Simulation summary

Formula; Space group; Functional; Result
rhodium aluminum germanide Rh2Al8Ge; C2/m, #12; DFT (r2SCAN); average interband ε₂ between 800 and 2500 nm 30
Sr3Ni4As4; Immm; DFT (r2SCAN); "elastic stiffness C44 45.2 GPa; elastic stiffness C55 42.7 GPa; elastic stiffness C66 38.1 GPa"
Co-Rh-Ir compound Co2Rh5Ir2; C2/m, #12; DFT (r2SCAN); maximum spin moment within an atomic sphere 2.06 Bohr magnetons
strontium iridium germanide SrIrGe; P2_13, #198; DFT (r2SCAN); "electron occupation of the 5d subshell per iridium atom 8.4; occupied Ir 5d band centre relative to E_F -2.35 eV; electron occupation of the 4s subshell per germanium atom 1.6; occupied Ge 4s band centre relative to E_F -8.94 eV; electron occupation of the 4p subshell per germanium atom 3.1; occupied Ge 4p band centre relative to E_F -3.14 eV"
Y-Sc-Sn compound Y2ScSn2; P4/mbm, #127; DFT (r2SCAN); "shear modulus G 46.5 GPa; modulus of elasticity in tension 114 GPa; Poisson's ratio 0.23; density 5.68 g/cc; bulk modulus (K) 71.1 GPa; universal anisotropy index (5G_V/G_R + K_V/K_R − 6) 0.32"
V-Ga-Al compound VGa12Al6; R-3, #148; DFT (r2SCAN); "Ga–Ga nearest-neighbor distance 2.59 Å; shortest Ga–Al bond length 2.63 Å; shortest V–Al bond length 2.64 Å"
C8H15NO6; P1, #1; r2SCAN+rVV10; "electron occupation of the 2p subshell per carbon atom 2.6; band center ε_2p − E_VBM of occupied C states -4.46 eV; electron occupation of the 1s subshell per hydrogen atom 0.7; band center ε_1s − E_VBM of occupied H states -5.19 eV; electron occupation of the 2p subshell per oxygen atom 4.7; band center ε_2p − E_VBM of occupied O states -3.47 eV"
Ba2HgO3; R-3m; r2SCAN+SOC; "VB split-off energy 0.17 eV; spin-splitting energy ΔE (VB) 0.00 meV; valence-band spin-splitting strength α_v 0.00 eV Å; spin splitting Δ_CB 0.00 meV; conduction band spin splitting parameter α_c 0.00 eV Å"
barium cobalt silicide Ba2Co4Si5; Cmcm, #63; DFT (r2SCAN); "electron occupation of the 5p subshell per barium atom 5.9; band center ε_5p − E_VBM of occupied Ba states -13.13 eV; electron occupation of the 3d subshell per cobalt atom 8.0; band center ε_3d − E_VBM of occupied Co states -1.95 eV; electron occupation of the 3p subshell per silicon atom 3.1; band center ε_3p − E_VBM of occupied Si states -3.27 eV"
Zn-Ga-Al compound Zn6Ga8Al; P-31m, #162; DFT (r2SCAN); "mean Bader effective charge Q_B of Zn -0.17 e; mean Bader effective charge Q_B of Ga 0.03 e; mean Bader effective charge Q_B of Al 0.73 e"
NaHoP2O7; P2_1/c, #14; DFT (r2SCAN); "⟨V_Bader⟩(Na) 8.9 Å3; ⟨V_Bader⟩(Ho) 13.4 Å3; ⟨V_Bader⟩(P) 2.8 Å3; ⟨V_Bader⟩(O) 16.8 Å3"
Mg-Co-Sn compound MgCoSn4; I4/mcm, #140; DFT (r2SCAN); "shear modulus G 27.1 GPa; modulus of elasticity in tension 71.3 GPa; Poisson's ratio 0.32; density 7.11 g/cc; bulk modulus (K) 64.3 GPa; universal anisotropy index (5G_V/G_R + K_V/K_R − 6) 0.67"